{"compound": "monoclinic Ba3Au8Zn3", "space_group": "No. 12", "method": "DFT (r2SCAN)", "shortest Au–Zn distance [angstrom]": 2.56, "shortest Ba–Au distance [angstrom]": 3.17}
{"compound": "monoclinic AcBiO4", "space_group": "No. 14", "method": "DFT (r2SCAN)", "shortest Bi–O distance [angstrom]": 2.06, "shortest Ac–O distance [angstrom]": 2.49}
{"compound": "NaAuGeTe3", "space_group": "P21/m", "method": "r²SCAN+rVV10", "shortest Au–Te distance [angstrom]": 2.68, "shortest Ge–Te distance [angstrom]": 2.71, "shortest Na–Te distance [angstrom]": 3.19}
{"compound": "monoclinic InVTe3", "space_group": "No. 11", "method": "r²SCAN+rVV10", "shortest V–Te distance [angstrom]": 2.61, "shortest In–Te distance [angstrom]": 2.75}
{"compound": "orthorhombic HfZnGaAl", "space_group": "No. 47", "method": "DFT (r2SCAN)", "shortest Hf–Ga distance [angstrom]": 2.83, "shortest Zn–Al distance [angstrom]": 2.83}
{"compound": "monoclinic MnGa2AlS6", "space_group": "No. 15", "method": "DFT (r2SCAN)", "shortest Ga–S distance [angstrom]": 2.26, "shortest Mn–S distance [angstrom]": 2.36, "shortest Al–S distance [angstrom]": 2.38}
{"compound": "orthorhombic Nb3MnRu4", "space_group": "No. 47", "method": "DFT (r2SCAN)", "shortest Nb–Ru distance [angstrom]": 2.63, "shortest Mn–Ru distance [angstrom]": 2.71}
{"compound": "triclinic C6H16GeI2P2", "space_group": "No. 2", "method": "r²SCAN+rVV10", "shortest C–H distance [angstrom]": 1.09, "shortest C–P distance [angstrom]": 1.80, "shortest Ge–P distance [angstrom]": 2.47, "shortest Ge–I distance [angstrom]": 2.88, "shortest H–I distance [angstrom]": 2.94}